DFT results

Ba2 Cu1 Ge6 Pt1 [Amm2, no. 38]
functional: DFT-LDA
density of electronic states g(E) within roughly 0.2 eV on either side of the Fermi level: 0.312 states/eV per atom

Cd1 Mg1 Sb4 Sn2 [I-4, no. 82]
functional: HISS
calculated smallest valence-to-conduction band gap at the same k-point: 0.957 eV
hole effective mass mh* harmonically averaged over directions: 0.138 m₀

Al3 Co5 [Im-3m, no. 229]
functional: r2SCAN meta-GGA
a: 5.675 Å
ρ_calc: 6.826 g cm⁻³
⟨dNN⟩: 2.457 Å
average distance from Al to its 8 nearest neighbors: 2.457 Å

Al2In3NAs4 [Cm]
functional: r2SCAN meta-GGA
mean nearest-neighbour distance of In: 2.376 Å
mean nearest-neighbour distance of Al: 2.155 Å

Ga4Al3Sb4As3 [R3m]
functional: r2SCAN meta-GGA
volume: 26.3 Å^3/atom

C9 Ge1 Sn2 [P3m1, no. 156]
functional: r²SCAN+rVV10
heat of formation: 0.96 eV atom⁻¹

ordered HgSe0.75Te0.25 [R3m, no. 160]
functional: r²SCAN+SOC
remark: doubtful: it includes the strain energy of another functional's geometry
heat of formation: -0.26 eV atom⁻¹

Al2 Ga1 N3 [P63mc, no. 186], ε_biax = +1% in the (0001) plane
functional: PET-OMat-S (machine-learned potential)
mean κ_lat (T = 300 K): 122.5 W/m-K
phonon thermal conductivity κph in the plane normal to c at room temperature: 142.9 W/m-K
lattice thermal conductivity in the c direction at room temperature: 81.76 W/m-K
direction-averaged lattice contribution to the thermal conductivity at room temperature with every element isotopically pure: 127.9 W/m-K

delafossite YCuO2 [R-3m], -1% uniaxial strain along [11-20]
functional: r2SCAN meta-GGA
calculated smallest valence-to-conduction band gap at the same k-point: 2.950 eV

BaPdAgCd [R3m]
functional: DFT (PBEsol)
intrinsic resistivity at 300 K: 17.6 uOhm cm

ordered Sn0.2Ge0.6Si0.2 [Imm2, no. 44]
functional: DFT (PBEsol)
min. optical phonon freq. at Γ (imag. as negative): 45.92 cm⁻¹

Sr2H2BrI [P4mm]
functional: DFT (PBEsol)
min. optical phonon freq. at Γ (imag. as negative): 71.57 cm⁻¹
mean clamped-ion dielectric constant: 4.346
directionally averaged long-wavelength refractive index: 2.085
signed birefringence (nε − nω): 0.013